Calculated properties

With r2SCAN molecular dynamics, we obtain for the recoil ejection of SiF from the surface of dimerized Si(100) (2×1) carrying 0.8 F atoms/nm² on former OH sites of an adlayer of one OH and one H per dimer, with all OH lined up on one side of the row (kick along the outward normal to the group SiF as a whole, which has 3 Si-Si bonds to the surface and whose Si lies 2.11 Å below the highest atom, 1.18 nm² cell at 0 K, one trajectory after a recoil of 8.701 eV) a rise of the SiF (at 8.8 fs) of 0.52 Å, a rise of the SiF (at 19.3 fs) of 1.06 Å, a rise of the SiF (at 29.8 fs) of 1.51 Å, a rise of the SiF (at 44.8 fs) of 2.04 Å, a rise of the SiF (at 59.8 fs) of 2.51 Å and a rise of the SiF (at 79.3 fs) of 3.03 Å.